With PBEsol on HSE06 geometries, we obtain for an O substitutional on N adjacent to a N-on-B antisite defect in h-boron nitride (at the measured lattice, charge 0, spin 1/2, about Cs symmetry, nucleus: B with 3 N at 1.44 to 1.45 Å, 3.25 Å from the atom with the most spin) an isotropic component of the boron-11 hyperfine interaction of 0.01 MHz, a ¹¹B anisotropic hyperfine constant b (A∥ = a + 2b) of 0.61 MHz, a CQ(¹¹B) of 3.45 MHz and a Voronoi atomic spin population ρ of 0.002 electrons.